Simulation summary

crystal & symmetry & system & method & remark & result \\
\hline
Pt7I8Br6 & Cmce & - & r²SCAN & - & volume 34.2 Å³ per atom \\
CsRbMgHg$_2$Te$_4$ & Ima2 & - & r²SCAN+rVV10 & - & formation energy -0.80 eV per atom \\
YRe4Si2 & Cmmm & - & r²SCAN+rVV10 & - & volume 16.4 Å³ per atom \\
MnCo3 & P4/mmm & (102) surface & r²SCAN & - & work function 4.64 eV \\
Cs2LiBiO3 & P21/m & (101) surface & r²SCAN & - & surface energy 0.19 J/m² \\
Tl$_2$CdSiTe$_4$ & I-42m & - & r²SCAN+rVV10 & - & bulk modulus 28 GPa \\
ordered Ta$_{0.75}$Nb$_{0.25}$C & Pm-3m & - & r²SCAN & - & magnetic moment 0.00 μB per atom \\
AlBO$_3$ & P6$_3$22 & - & HSE & - & formation energy -2.73 eV per atom \\
InAl$_2$BiSb$_2$ & Imm2 & (100)-oriented surface & r²SCAN+rVV10 & - & ionization energy 4.73 eV \\
full-Heusler Co$_2$TaSn & - & - & r²SCAN & - & magnetic moment 0.75 μB per atom \\
HfTaSi & Ima2 & - & r²SCAN & - & density 12.53 g/cm³; energy above competing phases 59 meV/atom; cohesive energy 7.01 eV/atom; states at Fermi level 0.52 per eV per atom \\
YTc$_5$Si & Amm2 & - & r²SCAN & - & bulk modulus 155 GPa \\
LiCoB$_4$ & Pbam & - & r²SCAN & the magnetic order is undecided & largest atomic moment 0.15 μB; magnetisation 0.00 T; size of the spin polarisation at Fermi level 0.00 %; lead of parallel spins over the best other order 0.0 meV per magnetic atom \\
Bi4Si3O12 & I-43d & - & r²SCAN+rVV10 & - & formation energy -2.23 eV per atom \\
MnPd$_8$ & I4/mmm & - & r²SCAN, harmonic & - & lowest optical phonon at Γ (negative if imaginary) by r2SCAN 119 cm⁻¹; highest phonon at Γ without the LO shift by r2SCAN 202 cm⁻¹; lowest phonon among the waves that double the cell (negative if imaginary) by r2SCAN 64 cm⁻¹; most imaginary phonon (negative, or 0 if there is none) by r2SCAN 0 cm⁻¹; top of the phonon spectrum by r2SCAN 224 cm⁻¹; mean phonon frequency by r2SCAN 147 cm⁻¹ \\
3R-AgScO$_2$ & - & - & HSE & - & formation energy -2.39 eV per atom \\
NaGa(CN$_2$)$_2$ & Pnma & - & HSE06, on the structure from r²SCAN+rVV10, of the electrons alone, at long wavelengths & - & birefringence in HSE06 0.434; refractive index in HSE06 1.734 \\
In(TeO3)Br & Pnma & - & r²SCAN+rVV10 & - & shear modulus 27 GPa; Young's modulus 68 GPa \\
BiScSe2 & R-3m & (01-18) surface & r²SCAN+rVV10 & perhaps lowered by a distortion & surface energy 0.43 J/m² \\
Cs$_2$Cd$_3$SnSe$_6$ & C2/c & - & r²SCAN+rVV10 & - & formation energy -0.93 eV per atom \\
ordered Hf$_{0.75}$Zr$_{0.25}$O$_2$ & P-42m & - & r²SCAN & - & bulk modulus 197 GPa \\
HgCd$_2$BeTe$_4$ & Pmn2$_1$ & - & G0W0 from r²SCAN (with r²SCAN's spin-orbit coupling added) & - & computed least direct gap by G0W0 with spin-orbit coupling 1.59 eV; computed excess of the least direct gap over the band gap by G0W0 with spin-orbit coupling 0.00 eV \\
CsCuO$_2$ & I4$_1$/amd & - & r²SCAN+U & - & density 4.28 g/cm³ \\
Rh$_2$Ir & R-3m & - & GGA-PBEsol & - & shear modulus 159 GPa; Young's modulus 410 GPa \\
La$_4$Bi$_2$Sb & I-42d & (301)-oriented surface & GGA-PBEsol & - & surface energy 0.88 J/m² \\
PbCu$_2$O$_2$ & C2/c & temperature: 300, mass of: Pb, mass: 64.0 & Boltzmann equation in the hybrid HSE06, with Pb's mass set to 64 & - & mean lattice thermal conductivity at 300 K by the Boltzmann equation in HSE06, with one element's mass changed 4.34 W/(m K); lattice thermal conductivity in its best direction at 300 K by the Boltzmann equation in HSE06, with one element's mass changed 5.86 W/(m K); lattice thermal conductivity in its worst direction at 300 K by the Boltzmann equation in HSE06, with one element's mass changed 3.14 W/(m K); ratio of the best direction's lattice thermal conductivity to the worst's at 300 K by the Boltzmann equation in HSE06, with one element's mass changed 1.87; mean lattice thermal conductivity with one isotope of each element at 300 K by the Boltzmann equation in HSE06, with one element's mass changed 4.37 W/(m K); mean width of the phonons, as a share of their frequency, at 300 K by the Boltzmann equation in HSE06, with one element's mass changed 2.40 % \\
Tl$_2$Cd$_3$Te$_4$ & Ibam & (011)-oriented surface & r²SCAN & - & surface energy 0.22 J/m² \\
Ru$_3$IrHgSb$_9$Te$_3$ & R3 & temperature: 300 & r²SCAN & - & lattice thermal conductivity along c at 300 K by the Boltzmann equation in r2SCAN 5.70 W/(m K) \\
CaBeGe & P-6m2 & - & r²SCAN & - & shear modulus 51 GPa; Young's modulus 120 GPa \\
Li$_2$CrF$_4$ & C2/m & - & r²SCAN+U & the magnetic order is undecided & magnetic moment 0.57 μB per atom \\
Y$_2$H$_3$F & Pn-3m & - & r²SCAN & - & contrast of the reflectance between polarisations at 633 nm 0 points; mean ε2 of the transitions between bands from 800 to 2500 nm 2.0; mean absorption of a small sphere in water from 700 to 1350 nm 19.9 μm² per μm³; mean absorption of a small sphere in water from 400 to 700 nm 25.9 μm² per μm³ \\
TiB$_2$O$_5$ & Amm2 & - & r²SCANh & - & computed least direct gap 4.09 eV; density 2.95 g/cm³; energy above competing phases 164 meV/atom \\